Simulation summary

## WO$_{2}$(C$_{2}$HO$_{4}$)(C$_{2}$O$_{4}$)(H$_{2}$O)⁻ (aq), distorted octahedral, singlet, ligand bound by 3 carboxyl O, protonated at carboxyl O; ligand, in any protonation state: oxalate
ωB97M-V/SMD//B3LYP-D4 with no outer waters results
IAO net charge q(W): 2.06 e
intrinsic atomic orbital (IAO) charge of the C$_{2}$HO$_{4}$ ligand: -0.55 e
intrinsic atomic orbital (IAO) charge of the C$_{2}$O$_{4}$ ligand: -1.28 e
⟨q$_{IAO}$(O$_{oxo}$)⟩: -0.67 e
net charge on the water ligand from IAO population analysis: 0.10 e
highest IAO charge on any H atom: 0.439 e